When the reaction SiH2I2 → SiH2I* + I* at a full inhibitor layer of butanethiol (bound by BuSH → C4H9* + S* + ½ H2; 2.7 per nm²) on W (110), bare (lateral cell area 1.48 nm², under 10 Pa of gas) is calculated with transition-state theory on r2SCAN+rVV10 (remark: not checked against measurements; from a constrained structure, not a true saddle; other bonds change too; the inhibitors move aside, over an unknown barrier; the top may be a constrained point on the way into the layer; with estimated vibrations), the log10 of the reverse rate constant in s⁻¹ at 400 °C is -15.5.
We ran transition-state theory on rev-vdW-DF2//r2SCAN+rVV10 on the reaction Mo(MeCp)(CO)2(NO) → O* + C8H7MoNO2* (Mo(MeCp)(CO)2(NO) = dicarbonyl(methylcyclopentadienyl)(nitrosyl)molybdenum) at a full inhibitor layer of acetylacetone (enol) (bound by Hacac → C5H7O2* + ½ H2; 3.4 per nm²) on bare TiN(100) (1.78 nm² cell, gas at 10 Pa) (remark: not checked against measurements; a product has no bond to the surface, and might desorb; its electronic state is in doubt; with estimated vibrations) and found that its log10 of the reverse rate constant in s⁻¹ at 250 °C is -10.7.
When the reaction [C2F3O2]* + HfCl4 → Cl* + [C2F3O2]HfCl3* at a full inhibitor layer of CF3COOH (bound by CF3COOH → C2O2F3* + ½ H2; 6.1 per nm²) on Cu (111), bare (lateral cell area 1.48 nm², under 10 Pa of gas) is calculated with transition-state theory on optB88-vdW//r2SCAN+rVV10 (remark: not checked against measurements; a chelated product may be lower; from a constrained structure, not a true saddle; the top may be a constrained point on the way into the layer; with estimated vibrations), the log10 of the reverse rate constant in s⁻¹ at 250 °C is -3.0.
We ran transition-state theory on rev-vdW-DF2//r2SCAN+rVV10 on the reaction [C4H9O3P]H* + HfI4 → [C4H9O3P]HfI3* + HI at a full inhibitor layer of butylphosphonic acid (bound by BuPO3H2 + OH* → PC4H10O3* + H2O; 3.4 per nm²) on amorphous SiO2 with 4.1 OH per nm² (1.45 nm² cell, gas at 10 Pa) (remark: not checked against measurements; a chelated product may be lower; one patch of a glass that a learned potential made; the slab has a lower form; with estimated vibrations) and found that its log10 of the reverse rate constant in s⁻¹ at 250 °C is 10.8, its Arrhenius activation energy for desorption of the gaseous product at 250 °C is 0.51 eV and its log10 of the rate coefficient for desorption of the gaseous product in s⁻¹ at 250 °C is 11.3.
When the reaction C2H5O* + H2O → EtOH + OH* at a full inhibitor layer of ethanol (bound by EtOH → C2H5O* + ½ H2; 5.7 per nm²) on bare Ru(0001) (1.57 nm² cell, gas at 10 Pa) is calculated with transition-state theory on r2SCAN+rVV10 (remark: this method missed its lab check on layers' densities and losses; a barrierless path may exist), the log10 of the reverse rate constant in s⁻¹ at 250 °C is 13.0 and the base-10 logarithm of the reactive sticking coefficient, 250 °C is -3.0.
We ran transition-state theory on optB88-vdW//r2SCAN+rVV10 on the reaction [C6H5N]H* + Mo(NtBu)2(NMe2)2 → [C6H5N]Mo(NtBu)2(NMe2)* + HNMe2 (Mo(NtBu)2(NMe2)2 = bis(tert-butylimido)bis(dimethylamido)molybdenum) at a full inhibitor layer of aniline (bound by aniline + OH* → C6H6N* + H2O; 4.5 per nm²), less one molecule per cell, on amorphous Al$_{2}$O$_{3}$ surface with an OH density of 7.2 nm⁻² (lateral cell area 1.11 nm², under 10 Pa of gas) (remark: not checked against measurements; one patch of a glass that a learned potential made; the slab has a lower form; with estimated vibrations) and found that its log10 of the reverse rate constant in s⁻¹ at 250 °C is 8.9 and its base-10 logarithm of the reactive sticking coefficient, 250 °C is -25.7.
When the reaction Mo(cht)(CO)3 → Mo(cht)(CO)2* + CO* (Mo(cht)(CO)3 = tricarbonyl(cycloheptatriene)molybdenum) at a full inhibitor layer of trimethoxy(propyl)silane (bound by Si(nPr)(OMe)3 → SiC5H13O2* + CH2O* + ½ H2; 2.0 per nm²), less one molecule per cell, on Mo (110), bare (lateral cell area 1.54 nm², under 10 Pa of gas) is calculated with transition-state theory on optB88-vdW//r2SCAN+rVV10 (remark: not checked against measurements; a spectator ligand has slipped on or left its metal; an unconfirmed saddle; the inhibitors move aside, over an unknown barrier; with estimated vibrations), the log10 of the reverse rate constant in s⁻¹ at 250 °C is 13.0 and the base-10 logarithm of the reactive sticking coefficient, 250 °C is 0.0.
When the reaction APTES → SiC9H23NO3* (in which the surface's N-Si bond parts; APTES = (3-aminopropyl)triethoxysilane) on a-Si$_{3}$N$_{4}$ with 4.3 NH$_{2}$/nm² and 4.3 NH/nm² (lateral cell area 1.16 nm², under 10 Pa of gas) is calculated with transition-state theory on HSE06-D3(BJ)//r2SCAN+rVV10 (remark: r2SCAN+rVV10 missed its lab check on sticking probabilities; its edge-sharing tetrahedra may be unusually reactive; one patch of a glass that a learned potential made; other bonds change too; the slab has a lower form; with estimated vibrations), the log10 of the reverse rate constant in s⁻¹ at 250 °C is -3.2.
When the reaction Hf(NEtMe)4 → HfC12H32N4(H)* (in which the surface's O-H bond parts, with what it took from the surface in brackets; Hf(NEtMe)4 = tetrakis(ethylmethylamido)hafnium) at a full inhibitor layer of aniline (bound by aniline + OH* → C6H6N* + H2O; 4.2 per nm²), less one molecule per cell, on amorphous HfO$_{2}$ surface with an OH density of 6.7 nm⁻² (lateral cell area 1.19 nm², under 10 Pa of gas) is calculated with transition-state theory on ωB97M-V//r2SCAN+rVV10 (remark: not checked against measurements; one patch of a glass that a learned potential made; with estimated vibrations), the log10 of the reverse rate constant in s⁻¹ at 250 °C is 10.0.